Simulation summary

Sn₂Ni₃Li₅O₁₀ (#2) by r2SCAN+U shifted to the HSE06 gap -> static refractive index n(0) 2.42, high-frequency dielectric constant ε_∞ 5.84, static electronic birefringence 0.984, birefringence (λ = 589 nm) 0.759, optical absorption edge at 1 μm⁻¹ (direct transitions only) 1.53 eV, calculated absorption threshold measured from the band-gap energy 0.15 eV
ZnCoCm₂O₆ (#148) by r2SCAN+U shifted to the HSE06 gap -> static refractive index n(0) 2.58, high-frequency dielectric constant ε_∞ 6.67, RI at 589 nm 2.84, static electronic birefringence 0.059, birefringence (λ = 589 nm) 0.071, optical absorption edge at 1 μm⁻¹ (direct transitions only) 2.76 eV
Sn₂OF₅ (#12) by r2SCAN shifted to the HSE06 gap -> static refractive index n(0) 1.67, high-frequency dielectric constant ε_∞ 2.80, RI at 589 nm 1.71, static electronic birefringence 0.055, birefringence (λ = 589 nm) 0.066, Abbe number (ν_d) 24
Fe₃Li₂SbO₈ (#186) by r2SCAN+U shifted to the HSE06 gap -> static refractive index n(0) 2.05, high-frequency dielectric constant ε_∞ 4.20, RI at 589 nm 2.13, static electronic birefringence 0.051, birefringence (λ = 589 nm) 0.066, Abbe number (ν_d) 17
Cr₂Sr₂KF₁₁ (#139) by r2SCAN+U shifted to the HSE06 gap -> static refractive index n(0) 1.47, high-frequency dielectric constant ε_∞ 2.16, RI at 589 nm 1.48, static electronic birefringence 0.002, birefringence (λ = 589 nm) 0.002, Abbe number (ν_d) 79
Ag₂BaGeS₄ (#121) by r2SCAN shifted to the HSE06 gap -> static refractive index n(0) 2.41, high-frequency dielectric constant ε_∞ 5.79, RI at 589 nm 2.56, static electronic birefringence 0.174, birefringence (λ = 589 nm) 0.214, optical absorption edge at 1 μm⁻¹ (direct transitions only) 2.90 eV
Np₂LaTl₃S₆ (#12) by r2SCAN+rVV10 shifted to the HSE06 gap -> static refractive index n(0) 2.67, high-frequency dielectric constant ε_∞ 7.11, RI at 589 nm 3.10, static electronic birefringence 0.173, birefringence (λ = 589 nm) 0.586, optical absorption edge at 1 μm⁻¹ (direct transitions only) 2.30 eV
C12H15Br3 (P-1) by r2SCAN+rVV10 shifted to the HSE06 gap -> static refractive index n(0) 1.83, high-frequency dielectric constant ε_∞ 3.35, RI at 589 nm 1.88, static electronic birefringence 0.162, birefringence (λ = 589 nm) 0.200, Abbe number (ν_d) 20
ZnO (R3m) by r2SCAN shifted to the HSE06 gap -> static refractive index n(0) 1.95, high-frequency dielectric constant ε_∞ 3.81, RI at 589 nm 2.07, static electronic birefringence 0.005, birefringence (λ = 589 nm) 0.001, optical absorption edge at 1 μm⁻¹ (direct transitions only) 2.47 eV [measured: ZnO (P63mc): refractive index 2.1 (at 550 nm, transparent contact layer material), electronic permittivity 3.72; ZnO (zincite, P63mc): size of the birefringence 0.016 (at 589 nm, natural crystal, 99.63% ZnO)]
Mg₄Li₁₀O₉ (#137) by r2SCAN shifted to the HSE06 gap -> static refractive index n(0) 1.63, high-frequency dielectric constant ε_∞ 2.66, RI at 589 nm 1.65, static electronic birefringence 0.009, birefringence (λ = 589 nm) 0.010, Abbe number (ν_d) 45
KSn₂P₃O₁₂ (#167) by r2SCAN shifted to the HSE06 gap -> static refractive index n(0) 1.60, high-frequency dielectric constant ε_∞ 2.55, RI at 589 nm 1.61, static electronic birefringence 0.013, birefringence (λ = 589 nm) 0.013, Abbe number (ν_d) 68
PaGdO₄ (#166) by r2SCAN shifted to the HSE06 gap -> static refractive index n(0) 2.14, high-frequency dielectric constant ε_∞ 4.59, RI at 589 nm 2.19, static electronic birefringence 0.062, birefringence (λ = 589 nm) 0.064, Abbe number (ν_d) 35
In₃Ru (#136) by r2SCAN shifted to the HSE06 gap -> static refractive index n(0) 4.37, high-frequency dielectric constant ε_∞ 19.1, RI at 589 nm 4.78, static electronic birefringence 0.022, birefringence (λ = 589 nm) 1.222, optical absorption edge at 1 μm⁻¹ (direct transitions only) 1.14 eV
HgCuTlS₂ (#13) by r2SCAN+rVV10 shifted to the HSE06 gap -> static refractive index n(0) 2.96, high-frequency dielectric constant ε_∞ 8.78, RI at 589 nm 3.86, static electronic birefringence 0.598, birefringence (λ = 589 nm) 1.784, optical absorption edge at 1 μm⁻¹ (direct transitions only) 1.71 eV
WInBa₂O₆ (#139) by r2SCAN+U shifted to the HSE06 gap -> static refractive index n(0) 2.15, high-frequency dielectric constant ε_∞ 4.63, RI at 589 nm 2.22, static electronic birefringence 0.045, birefringence (λ = 589 nm) 0.034, optical absorption edge at 1 μm⁻¹ (direct transitions only) 2.92 eV
Be₂TlF₅ (#15) by r2SCAN shifted to the HSE06 gap + spin-orbit coupling -> static refractive index n(0) 1.54, high-frequency dielectric constant ε_∞ 2.36, RI at 589 nm 1.56, static electronic birefringence 0.007, birefringence (λ = 589 nm) 0.007, Abbe number (ν_d) 42
C₇H₇BrN₂O (#2) by r2SCAN+rVV10 shifted to the HSE06 gap -> static refractive index n(0) 1.82, high-frequency dielectric constant ε_∞ 3.31, RI at 589 nm 1.87, static electronic birefringence 0.372, birefringence (λ = 589 nm) 0.414, Abbe number (ν_d) 18
Cs₂Np₃O₁₄Se₂ (#2) by r2SCAN shifted to the HSE06 gap -> static refractive index n(0) 1.79, high-frequency dielectric constant ε_∞ 3.22, RI at 589 nm 1.83, static electronic birefringence 0.090, birefringence (λ = 589 nm) 0.095, Abbe number (ν_d) 28
PaMg₂N₃ (#71) by r2SCAN shifted to the HSE06 gap -> static refractive index n(0) 2.53, high-frequency dielectric constant ε_∞ 6.38, RI at 589 nm 2.65, static electronic birefringence 0.174, birefringence (λ = 589 nm) 0.193, Abbe number (ν_d) 15
FeMoO4Cl (P4/nmm) by r2SCAN+U shifted to the HSE06 gap -> static refractive index n(0) 2.04, high-frequency dielectric constant ε_∞ 4.15, RI at 589 nm 2.13, static electronic birefringence 0.042, birefringence (λ = 589 nm) 0.057, Abbe number (ν_d) 14
PbTl₂I₂Cl₂ (#139) by r2SCAN+rVV10 shifted to the HSE06 gap -> static refractive index n(0) 2.26, high-frequency dielectric constant ε_∞ 5.09, RI at 589 nm 2.42, static electronic birefringence 0.257, birefringence (λ = 589 nm) 0.339, Abbe number (ν_d) 9.2
2H-GaAs by r2SCAN shifted to the HSE06 gap -> static refractive index n(0) 3.20, high-frequency dielectric constant ε_∞ 10.3, RI at 589 nm 3.59, static electronic birefringence 0.044, birefringence (λ = 589 nm) 0.098, optical absorption edge at 1 μm⁻¹ (direct transitions only) 1.47 eV [measured: GaAs (F-43m): electronic permittivity 10.9 (300 K); GaAs (zincblende, F-43m): refractive index 3.4 (300 K)]
CdSr₂I₆ (#162) by r2SCAN+rVV10 shifted to the HSE06 gap -> static refractive index n(0) 1.98, high-frequency dielectric constant ε_∞ 3.90, RI at 589 nm 2.05, static electronic birefringence 0.027, birefringence (λ = 589 nm) 0.032, Abbe number (ν_d) 19
ZrIn₂I₄Cl₂ (#12) by r2SCAN+rVV10 shifted to the HSE06 gap -> static refractive index n(0) 2.41, high-frequency dielectric constant ε_∞ 5.79, RI at 589 nm 2.66, static electronic birefringence 0.150, birefringence (λ = 589 nm) 0.292, optical absorption edge at 1 μm⁻¹ (direct transitions only) 2.67 eV